Calculations on silver chromium thiophosphate (AgCrP2S6) (space group P2/c, #13) with r2SCAN+rVV10 yield a highest spin moment in any atom-centred sphere of 2.70 μ_B.